Computed values

| compound | space group | experiment | method | remark | result |
|---|---|---|---|---|---|
| orthorhombic Mn2Pd | Pnma | - | DFT (r2SCAN) | - | volume 15 Å³ per atom |
| SrAlSbO4 | Pnma | - | DFT (r2SCAN) | - | net moment 0.0 μB per atom |
| triclinic Ni3InIO8 | P-1 | - | r2SCAN+U | - | bulk modulus 76 GPa |
| orthorhombic LaHfFe2 | Pmm2 | - | DFT (r2SCAN) | - | density 8.63 g/cm³; energy above competing phases 209 meV/atom; cohesive energy 4.89 eV/atom; states at Fermi level 0.81 per eV per atom |
| Li9Be2As2O2Cl3 | I4/mmm | - | SCAN | - | shear modulus 36 GPa; Young's modulus 86 GPa |
| monoclinic PdNbO4 | P2_1/c | - | DFT (r2SCAN) | - | volume 12 Å³ per atom |
| rhombohedral LaCoSi2 | R-3m | - | DFT (r2SCAN) | - | net moment 0.0 μB per atom |
| monoclinic Pd2SnRuTe6 | Pm | - | r2SCAN+rVV10 | - | energy of formation -0.4 eV per atom |
| hexagonal Ta3C | P6_322 | - | DFT (r2SCAN) | - | density 15.20 g/cm³; energy above competing phases 142 meV/atom; cohesive energy 8.25 eV/atom; states at Fermi level 0.54 per eV per atom |
| hexagonal Ga2Mo3N6 | P6_3/mcm | - | DFT (r2SCAN) | - | density 7.62 g/cm³; cohesive energy 5.14 eV/atom; states at Fermi level 0.03 per eV per atom |
| LiYFe2Zr2N6 | Cm | - | DFT (r2SCAN) | - | volume 13 Å³ per atom |
| monoclinic As2Se3 | C2/m | As2Se3 (amorphous): shear modulus = 7 GPa; As2Se3 (amorphous, glass): Young's modulus = 18.3 GPa | DFT (r2SCAN) | - | shear modulus 14 GPa; Young's modulus 34 GPa |
| tetragonal PrCoCH | P4_2/mmc | - | DFT (r2SCAN) | not an altermagnet | spin polarisation of a current along its best direction 0.00 %; largest altermagnetic splitting 0.00 eV; mean altermagnetic splitting 0.000 eV |
| tetragonal MgAl2SnSb4 | I-42m | - | r2SCAN+rVV10 | - | volume 32 Å³ per atom |
| orthorhombic CrSBr | Pmmn | - | r2SCAN+rVV10 | - | volume 22 Å³ per atom |
| orthorhombic Li5Mn7O16 | Pnnm | - | PBEsol+DMFT at 600 K, paramagnetic | - | largest instantaneous local moment along one axis by DMFT 3.98 μB; paramagnet's largest lasting local moment along one axis by DMFT 3.89 μB; gap of the paramagnet by DMFT 1.5 eV |